Simulation summary

| compound | system | method | remark | result |
|---|---|---|---|---|
| monoclinic Ga₂O₃ | As at the Ga position, at the Ga site with 6 O neighbors (average distance 2.00 Å), spin moment 1 μB in the +1 charge state and 0 μB in the 0 charge state, with the +1 charge state in a metastable structure | HISS | one charge is never the lowest (negative U); such values missed their lab check | vertical emission energy for radiative capture of an electron by the defect in charge state +1 0.70 eV; vertical electron photoionization energy of the defect in charge state 0 3.67 eV |
| m-HfO₂ | W interstitial, M_tot = 0 μ_B at q = +2, M_tot = 1 μ_B at q = +1 | DFT-HSE06 | the host also self-traps holes; such energies were too low in their lab check | vertical emission energy for recombination of a valence band hole with the defect in charge state +1 2.62 eV; Franck-Condon photoionization energy for hole release from charge +2 5.30 eV |
| Si | substitutional As atom next to a substitutional Sb atom, M_tot = 0 μ_B at q = +2, M_tot = 1 μ_B at q = +1 | DD-r2SCAN | the pair isn't bound at some charges; such values missed their lab check | vertical emission energy for radiative capture of an electron by the defect in charge state +2 0.38 eV; vertical electron photoionization energy of the defect in charge state +1 0.54 eV; vertical emission energy for recombination of a valence band hole with the defect in charge state +1 0.61 eV; Franck-Condon photoionization energy for hole release from charge +2 0.77 eV |
| 3C-SiC | H interstitial, μ_tot(q = 0) = 1 μB, μ_tot(q = -1) = 0 μB, q = 0 in a metastable atomic configuration | DFT-HSE06 | one charge is never the lowest (negative U); such energies were too low in their lab check | vertical emission energy for radiative capture of an electron by the defect in charge state 0 0.70 eV; vertical electron photoionization energy of the defect in charge state -1 1.71 eV; vertical emission energy for recombination of a valence band hole with the defect in charge state -1 0.52 eV; Franck-Condon photoionization energy for hole release from charge 0 1.53 eV |